First-principles data

## (11-20)-oriented rhombohedral Cu2NiSr surface (#160), film thickness 10.3 Å
AM05 results
surface energy: 1.42 J/m2

## monoclinic GaAgP2S6 (#5)
PBEsol+D3(BJ) results
effective mass of electrons: 0.34 m₀

## CsRbMgSn (Amm2)
hybrid DFT (HSE06) results
calculated largest energy gap near the Fermi level: 0.470 eV
calculated ε(lowest unoccupied) − ε(highest occupied): 0.470 eV

## TiTaC (R3m), Sn substituting for Ta (site 1 of 2), 1 in 8
DFT (PBEsol) results
DOS near EF (about ±0.4 eV): 0.643 states/eV per atom

## LaRhP (P63/mmc)
hybrid DFT (HSE06) results
remark: doubtful: it includes the strain energy of another functional's geometry
E_f: -1.45 eV/atom

## orthorhombic Ru4TiSiGe2 (#47)
MACE-MPA-0 (machine-learned potential) results
isotropic shear modulus μ (Hill approximation): 110.3 GPa
E_VRH: 290.5 GPa
frequency of the highest optical mode at Γ in the computed cell: 316.1 cm-1
energy of mixing ΔE_mix (reference states: TiRu4Si3 and TiRu4Ge3, both in space group Pmmm): 13.60 meV atom⁻¹
Poisson's ratio (Hill): 0.316
polycrystalline longitudinal sound velocity: 6.554 km/s

## Pd2Ge (P31m), Li substituting for Pd (11-fold site), 1 in 18
optPBE-vdW results
DOS near EF (about ±0.4 eV): 0.211 states/eV per atom

## (001)-oriented orthorhombic RhYMg surface (#62), film thickness 12.7 Å
DFT (r2SCAN) results
calculated band-gap energy: 0.00 eV

## rhombohedral Ti4Zr3N7 (#166), vanadium substitutional on zirconium (site 2 of 2), doped with 11.1% vanadium
DFT (PBEsol) results
DOS near EF (about ±0.4 eV): 0.390 states/eV per atom
DOS spin polarization near EF: 1.70 %
total magnetic moment per cell: 1.185 μB
maximum spin magnetic moment on a single atom: 0.938 μB

## Sr2TiRuO6 (Fm-3m), neutral Ti-on-Sr antisite, 40-atom cell
hybrid DFT (HSE06) results
DOS near EF (about ±0.4 eV): 0.042 states/eV per atom
DOS spin polarization near EF: -96.05 %
total magnetic moment per cell: 6 μB
maximum spin magnetic moment on a single atom: 1.297 μB

## fluorite-type Sn2Pt, Pb_{Pt} center, 1 out of 8
r2SCAN+SOC results
remark: doubtful
ΔE_sub: 3.42 eV

## trigonal Nb3TaHf2N6 (#156), v_{Hf}⁰ center (site 1 of 2), 48-atom supercell, elemental reference states
DFT (r2SCAN) results
E_f: 2.43 eV

## cubic InPdZr6 (#200), Zr_{In}⁰ center, supercell of 32 atoms
MS-PBEl results
DOS near EF (about ±0.4 eV): 1.150 states/eV per atom

## rhombohedral SnVTiS6 (#146), 2D slab, 2-layer-thick film
r2SCAN+D3(BJ) results
remark: doubtful: the cells may differ in a second way, such as a distortion that only some of them made, so their differences needn't come from the stated change
cleaving energy: 0.38 J/m2

## tetragonal Ni4Co4Fe (#139)
rev-vdW-DF2 results
DOS near EF (about ±0.2 eV): 1.048 states/eV per atom
DOS spin polarization near EF: -68.86 %
maximum spin magnetic moment on a single atom: 2.609 μB

## monoclinic AlInTe2S (#8)
r2SCAN+D3(BJ)-ATM results
remark: doubtful
effective mass of electrons: 0.25 m₀

## monoclinic AlGa4InP6 (#5), Sn_{In} center, 1 out of 4
DFT (LDA) results
remark: doubtful: it includes the strain energy of another functional's geometry
ΔE_sub: 1.14 eV

## (11-20)-oriented hexagonal Al2Pd4YCa surface (#187), film thickness 4.3 Å
hybrid DFT (HSE06) results
calculated band-gap energy: 0.00 eV

## rhombohedral SnS2 (#166), Fe_{Sn} center (site 1 of 2), 1 out of 12
r2SCAN+rVV10 results
remark: doubtful: the run may have ended in a false, metastable or unconverged electronic or spin state
ΔE_sub: 1.29 eV

## Cu10Sn3 (P63/m)
WC results
DOS near EF (about ±0.4 eV): 0.223 states/eV per atom

## trigonal CaSr4Ba7 (#164)
PET-MAD-S 1.6 (machine-learned potential) results
isotropic shear modulus μ (Hill approximation): 3.72 GPa
E_VRH: 9.69 GPa
single-crystal elastic constant C11: 19.26 GPa
single-crystal elastic constant C12: 4.54 GPa
single-crystal elastic constant C13: 0.77 GPa
single-crystal elastic constant C33: 22.50 GPa

## Al2AuSc3, thin film exposing the (110) face, thickness ~10 Å, Ga replacing the outermost Al atoms
DFT (r2SCAN) results
calculated band-gap energy: 0.00 eV

## Hf10PtSb5 (C2), neutral Hf vacancy (6-fold site), 32-atom cell, from the pure elements
BLYP results
remark: doubtful: it includes the strain energy of another functional's geometry
E_f: 0.51 eV

## cubic Nb3Te (#223), I_{Te} center, 1 out of 8
optB86b-vdW results
DOS near EF (about ±0.4 eV): 0.567 states/eV per atom